Simulation summary

With ωB97X-D3(BJ), we obtain for the bimolecular gas-phase exchange TaH3(CH3O)2 + BH3 → TaH4(CH3O) + BH2OCH3 a length of the reacting Ta–O bond in the first reactant of 1.86 Å, a Ta–O Mayer bond order in the first reactant (reacting bond) of 1.14, a Hirshfeld charge of Ta in the first reactant of 0.59 e, a second reactant's reacting B–H bond length of 1.20 Å, a Mayer bond order of the reacting B-H bond in the second reactant of 0.98 and a B Hirshfeld charge (reactant 2) of 0.18 e. With r²SCAN on HSE06 geometries, we obtain for a La dopant on a Zr site complexed with a missing O atom in monoclinic zirconia (#14) (charge +2, spin 1/2, on the O site with 3 Zr at a mean 2.09 Å, about C1 symmetry, nucleus: O with 3 Zr at 2.15 to 2.62 Å and 1 O at 2.43 Å, with the most spin) (remark: in a test radical the isotropic part was over 25% off the all-electron value) a ¹⁷O isotropic hyperfine coupling constant of -86.3 MHz and an A_dip(¹⁷O) (A∥ = A_iso + 2A_dip) of -104 MHz. With PBEsol, we obtain for perovskite BaTiO3 with 3 La for Ba and 3 Al for Ti in 8 formula units (one quasi-random cell, stress-free) (remark: not checked against measurements) a total energy minus the combined energy of 0.625 BaTiO3 and 0.375 LaAlO3, each in the perovskite structure of 140.1 meV per formula unit. With r²SCAN + transition-state theory with a kT/h prefactor, we obtain for a Si dangling bond (backed by three Si) near the interface of Si2N2O on Si(001) (1.0 Å into the Si from interface 2, total charge 0, reaction: Si• + H2O → Si-OH + H) (remark: one path at one site in one model; the bonds that change differ from those named; the released atom ends up bonded, not free; not checked against measurements) a log10 of the ZPE-corrected reverse rate constant in s⁻¹ at 125 °C of -1.4 and a log10 of the ZPE-corrected reverse rate constant in s⁻¹ at 400 °C of 4.6. Calculations on the etch step (*Si)(*SiH)2SiH + H2O2(g) → (*Si)(*SiH)SiH(OH) + *SiH(OH) (H2O2 breaking the Si-Si chain bond) on Si(110) with a monolayer of H (one on each outermost Si atom) (A_cell = 1.25 nm²) with r²SCAN+rVV10 (remark: not checked against measurements) yield an energy of reaction (infinitely separated reactants to product) of -4.08 eV. Calculations on a Zr dopant on an Al site complexed with a native N interstitial in wurtzite aluminum nitride (#186) (charge -1, spin 1/2, about C1 symmetry, nucleus: Al with 5 N at 1.89 to 1.97 Å, 1.89 Å from the atom with the most spin) with r²SCAN on HSE06 geometries (remark: this charge is never the stable one) yield an e²qQ/h of ²⁷Al of 4.26 MHz and a site spin magnetisation (Voronoi-cell integration) of 0.001 electrons. With r2SCAN, we obtain for Co on Y's site in cubic Y2O3 (Ia-3) (on the Y site with 6 O neighbours at a mean 2.28 Å, net spin 3 μB at charge -1 and 2 μB at charge -2, in a metastable form at charge -1) a generalised configuration coordinate offset ΔQ between the -1 and -2 charge states of 6.81 amu^½ Å and a maximum ionic displacement between the -1 and -2 charge states of 0.82 Å. Calculations on *Ru(CO)5 decomposition to *Ru(CO)4 + *CO over the Al-terminated (100) facet of RuAl already covered by 22.3 Ru adatoms per nm² (slab cell with a surface area of 1.61 nm²) with RPBE//rev-vdW-DF2 (remark: the program warned about an electronic state; an adsorbed state may be short-lived; it may split as it lands; the search may have missed a lower arrangement of the layer; no saddle was found on the path) yield an energy barrier of the proposed pathway from the adsorbed reactant of 0.25 eV. Calculations on the surface reaction CH3CH2CH2* → CH3CH2CH* + H* over η2-CuAl(001) (Al/Cu termination, b < c < a setting) with harmonic transition-state theory on r²SCAN+rVV10//rev-vdW-DF2 (remark: the same calculation in rev-vdW-DF2 missed its lab check on barriers; the barrier may be too low, as DFT didn't follow the whole path) yield a base-10 logarithm of the forward reaction rate constant in s⁻¹ at 200 °C of -5.4, a base-10 logarithm of the forward reaction rate constant in s⁻¹ at 300 °C of -2.2, a base-10 logarithm of the forward reaction rate constant in s⁻¹ at 400 °C of 0.0 and a 300 °C reverse rate constant per site at unit coverages, log10(k/s⁻¹) of 3.3. With ωB97M-V//r²SCAN+rVV10, we obtain for the ligand transfer F* + HCOOH → HCOO* + HF, which hands HCOO to a top Al atom (originally bonded to 4 F and 2 O) on amorphous AlOF (1.39 nm² cell) (remark: not checked against measurements; one site of one small amorphous model; other bonds change too; the product has a lower form; the starting site has a lower form) a reaction energy from the separated reactants to the separated products of 1.35 eV and a desorption energy of the volatile product of 1.62 eV. Calculations on Be migration by the vacancy mechanism in TaB2 (P6/mmm) (on Ta's site, paired with a vacancy of Ta) with PBEsol on r²SCAN geometries (remark: not checked against measurements) yield a vacancy–solute binding energy, positive for attraction of 0.34 eV. Calculations on the reaction Se-Se + H2 → Se-H + H-Se of one molecule with one Se-Se bond in a-As2Se3 (single 2.37 Å Se–Se bond, a low-TS choice, attacked Se linked to 1 Se and 1 As, leaving Se linked to 1 Se and 1 As at an angle of 86° to the bond) with PBE0-D3(BJ) on r²SCAN+rVV10 geometries (remark: the same calculation in r2SCAN+rVV10 missed its lab check on reaction energies; a learned potential made the glass) yield an energy change on reaction, starting from the free gas and the gas-free glass (negative when favoured) of -0.09 eV.